When the etch step (*N)2(*NH)SiF + HF(g) → (*N)2SiF2···*NH2 (HF adding across the Si-N back bond (to *NH); biaxially strained by +4%) on β-Si₃N₄(0001) surface with 6.0 NH₂ groups and 6.0 NH groups per nm² (1.62 nm² cell) is calculated with HSE06-D3(BJ)//r2SCAN+rVV10 with a CCSD(T) cluster correction (remark: not checked against measurements), the ΔE_ads prior to reaction (< 0 when bound) is -0.76 eV.
We ran HSE06-D3(BJ)//r2SCAN+rVV10 on the reaction O-Co(C5H5)* + H2O → O-Co(OH)* + CpH (co-reactant's ligand exchange; following O-H* + CoCp2 → O-Co(C5H5)* + CpH; the grafted Co is bonded to two O of the surface) on hydroxylated monoclinic HfO2(-111), with 2.3 terminal OH and 2.3 bridging OH per nm² (1.31 nm² cell) (remark: not checked against measurements) and found that its adsorption energy of the reactant before it reacts (negative values mean binding) is -1.29 eV, its overall reaction energy, from separated reactants to separated products is 0.23 eV, its ΔE_rxn from the separated reactants to the adsorbed products, prior to desorption is -0.51 eV and its energy cost of desorbing the gaseous product from the surface is 0.74 eV.
When the reaction O-BCl2* + H2 → O-BHCl* + HCl (co-reactant's ligand exchange; following O-H* + BCl3 → O-BCl2* + HCl; the grafted B is bonded to one O of the surface) on α-cristobalite SiO2(101) with 4.9 single silanols per nm² (1.63 nm² cell) is calculated with rev-vdW-DF2//r2SCAN+rVV10 (remark: not checked against measurements), the ΔE_ads of the pre-reaction complex (negative when bound) is -0.08 eV, the energy of the separated products relative to the separated reactants is 0.68 eV, the energy of the adsorbed products relative to the separated reactants, prior to desorption is 0.28 eV and the ΔE for desorption of the volatile product is 0.39 eV.
We ran ωB97M-V//r2SCAN+rVV10 on the ligand transfer F* + AlCl(CH3)2 → Cl* + AlF(CH3)2, which hands Cl to the added Zr atom (originally bonded to 6 F; already with 1 Cl in place of as many F) on β-ZrF₄(100) carrying one extra ZrF₄ formula unit (1.54 nm² cell) (remark: not checked against measurements) and found that its ΔE_ads before reaction (negative if bound) is -1.58 eV, its net reaction energy including product desorption, relative to the separated reactants is 0.30 eV, its ΔE_rxn (separated reactants → adsorbed products, before desorption) is -1.38 eV, its desorption energy of the gaseous reaction product is 1.68 eV and its reaction energy with the surface in its lowest-energy configuration found, separated reactants to separated products is 0.09 eV.
When the etch step (*Si)2(*SiI)SiI + Cl(g) → (*Si)2SiICl + *SiI• (Cl• breaking the Si-Si dimer bond) on dimer-reconstructed Si(100)-(2×1) surface with each dimer atom capped by one I (1.18 nm² cell) is calculated with rev-vdW-DF2//r2SCAN+rVV10 (remark: not checked against measurements; includes the strain of a crowded layer; without the halogen atom's spin-orbit coupling), the ΔE_ads before reaction (negative if bound) is -1.08 eV.
When the ligand transfer F* + BCl3 → Cl* + BFCl2, which hands Cl to a top Ba atom (originally bonded to 7 F) on BaF₂(111) (1.48 nm² cell) is calculated with RPBE//r2SCAN+rVV10 (remark: not checked against measurements), the ΔE_ads before reaction (negative if bound) is -0.47 eV, the net reaction energy including product desorption, relative to the separated reactants is -0.66 eV, the ΔE_rxn (separated reactants → adsorbed products, before desorption) is -0.58 eV and the desorption energy of the gaseous reaction product is -0.09 eV.
We ran rev-vdW-DF2//r2SCAN+rVV10 on the etch step PF3(g) → F (on 1 Si) + PF2 (on 1 C) (PF3 breaking its P-F bond) on clean (11-20) surface of 4H-SiC (1.07 nm² cell) (remark: not checked against measurements) and found that its ΔE_ads before reaction (negative if bound) is -0.60 eV and its reaction energy relative to the separated reactants is -2.47 eV.
When the ligand transfer F* + HBr → Br* + HF, which hands Br to a top Hf atom (originally bonded to 6 F) on HfF₄(100) (1.52 nm² cell) is calculated with HSE06-D3(BJ)//r2SCAN+rVV10 (remark: not checked against measurements), the ΔE_ads before reaction (negative if bound) is -0.60 eV, the net reaction energy including product desorption, relative to the separated reactants is 0.12 eV, the ΔE_rxn (separated reactants → adsorbed products, before desorption) is -0.26 eV and the desorption energy of the gaseous reaction product is 0.38 eV.